Formula; Case; Functional; Remark; Result
Hf₀.₅Zr₀.₅O₂:Fe (Pca2₁, 12.5% cation-site substitution, 3.12% of O sites vacant for charge balance); 0 GPa, Hf₁₄Zr₁₄Fe₄O₆₂ quasirandom supercell, single configuration, single domain, 1-axis on the long axis, 3-axis on the polarization vector as defined from cubic fluorite; HSE06; not checked against measurements; "piezoelectric constant e33 -1.45 C/m²; piezoelectric constant e31 -1.95 C/m²; piezoelectric constant e32 -1.59 C/m²; piezoelectric constant e15 -0.22 C/m²; piezoelectric constant e24 0.38 C/m²"
Al₂O₃ film on the In-terminated InP(001) substrate; "O atom (bonded to 3 Al at 1.75 to 1.92 Å; 2.4 Å into the amorphous Al2O3 from the interface) in a stack"; HSE06 ΔSCF; "atoms' shifts narrowly missed their lab check; one small model of the interface"; core-level O 1s binding-energy shift (relative to the mean line inside the amorphous Al2O3) -0.20 eV
gas-phase reaction SiF3(NiPr2) → SiHF3 + iPrN=CMe2; -; transition-state theory on ωB97M(2)//PBE0-D3(BJ); not checked against measurements; "log10 of the high-pressure rate constant in s⁻¹ (200 °C) -18.2; log10 of the high-pressure rate constant in s⁻¹ (300 °C) -12.7; log10 of the high-pressure rate constant in s⁻¹ (400 °C) -8.9"
hydroxylated (0001) surface of α-Al₂O₃ at a bridging OH coverage of 15.3 nm⁻²; "band of the C-C stretch of CH bonded to two C and Hf (mixed with the C-C stretch of CH bonded to two C; bend of CH bonded to two C and Hf; the 3rd highest in wavenumber of 4 such; one mode per cell) at the reacting site after the step O-H* + Hf(MeCp)2Me(OMe) → O-Hf(MeCp)2(OMe)* + CH4, cell area 1.4 nm²"; PBEsol; "such values missed their lab check in r2SCAN+rVV10; the product may have lower forms"; harmonic wavenumber 1337 cm-1
ionizing electron collision that splits a free MnI molecule to give I + Mn⁺ + 2e; -; ωB97M-V//ωB97X-D3(BJ); "not checked against measurements; includes a large, rough spin-orbit shift"; thermochemical threshold energy at 0 K 9.53 eV
one H atom captured in an O vacancy in a-InGaZnO_x (In:Ga:Zn = 3:1:2); averaged over sites; HISS; "a learned potential made the glass; not checked against measurements"; "reaction energy per H of filling the vacancy from H2 gas (negative if favourable) (charge 0 when empty and +1 when filled, Fermi level at the conduction band minimum) -0.41 eV; reaction energy per H of filling the vacancy from H2 gas (negative if favourable) (charge +2 when empty and +1 when filled, Fermi level at the conduction band minimum) -0.55 eV"
amorphous In-Ga-Zn oxide (In:Ga:Zn = 4:2:3); Ga atom (bonded to 5 O at 1.86 to 2.00 Å), defect-free, quenched sample 4; r2SCAN with semicore states; "such values missed their lab check; a learned potential made the glass"; quadrupole coupling C_Q of ⁷¹Ga 8.3 MHz
elementary step Al(CH₃)₃* + Ti(CH₃)Cl₃* → Al(CH₃)₃Cl* + Ti(CH₃)Cl₂* on the Al-terminated (110) surface of γ-TiAl; -; optB88-vdW//rev-vdW-DF2; this method puts whole depositions too far uphill; reaction energy (each species adsorbed separately) 0.58 eV